Simulation summary

At the r2SCAN level, a Si dangling bond (backed by three Si, a centre of the Pb family) near the interface of Si(001) surface covered with Si4O5N2 (0.9 Å into the Si from interface 1, total charge +1, reaction: among the atoms of Si-H + H in a bond of the channel, a step that breaks Si-H and Si-H and forms Si-Si and H-H) (remark: one path at one site in one model; a lower spin state wasn't relaxed; the same calculation in HSE06 missed its lab check) shows an initial-state energy EIS referenced to an isolated neutral DB, H2(g) and a hole at the silicon valence band edge of -0.36 eV.
At the r2SCAN level, a Si dangling bond back-bonded to three Si atoms near the SiO2/Si(001) interface (model 3) (0.8 Å into the Si from interface 2, total charge +1, reaction: Si-H + H in a bond of the channel → bare Si + H2) (remark: one path at one site in one model; the H2 is bound to the site; the reactants have a lower arrangement; the same calculation in HSE06 missed its lab check) shows an initial-state energy EIS referenced to an isolated neutral DB, H2(g) and a hole at the silicon valence band edge of -0.08 eV.
At the r2SCAN level, Si dangling bond back-bonded to two Si and one O near the Al2O3/Si(001) interface (0.6 Å into the Si from interface 2, the lower (001) face of Si against Al2O3, total charge +1, reaction: Si-H + H in a bond of the channel → bare Si + H2) (remark: one path at one site in one model; the same calculation in HSE06 missed its lab check) shows an initial-state energy EIS referenced to an isolated neutral DB, H2(g) and a hole at the silicon valence band edge of -0.16 eV, an energy of the transition state with respect to a lone neutral dangling bond, a free H2 molecule and a hole at the Si VBM of 0.83 eV and a final-state energy minus the summed energies of the lone neutral dangling bond, gas-phase H2 and a hole at the Si valence band edge of -0.03 eV.
At the r2SCAN level, dangling bond on a silicon atom with two Si and one O nearest neighbors, in the vicinity of the interface of the Si(001)/SiO2/HfO2 stack (0.6 Å into the Si from interface 1, the upper (001) face of Si against SiO2, total charge +1, reaction: Si-H + H on an anion → bare Si + H2) (remark: one path at one site in one model; the same calculation in HSE06 missed its lab check) shows an initial-state energy EIS referenced to an isolated neutral DB, H2(g) and a hole at the silicon valence band edge of -0.07 eV, an energy of the transition state with respect to a lone neutral dangling bond, a free H2 molecule and a hole at the Si VBM of 0.14 eV and a final-state energy minus the summed energies of the lone neutral dangling bond, gas-phase H2 and a hole at the Si valence band edge of -0.10 eV.
At the r2SCAN level, a Si dangling bond (backed by three Si) near the interface of HfO2 on Si(001) (0.6 Å into the Si from interface 1, the upper (001) face of Si against HfO2, total charge +1, reaction: Si-H + H in a bond of the channel → bare Si + H2) (remark: one path at one site in one model; the same calculation in HSE06 missed its lab check) shows an initial-state energy EIS referenced to an isolated neutral DB, H2(g) and a hole at the silicon valence band edge of -0.29 eV, an energy of the transition state with respect to a lone neutral dangling bond, a free H2 molecule and a hole at the Si VBM of 2.08 eV and a final-state energy minus the summed energies of the lone neutral dangling bond, gas-phase H2 and a hole at the Si valence band edge of 0.33 eV.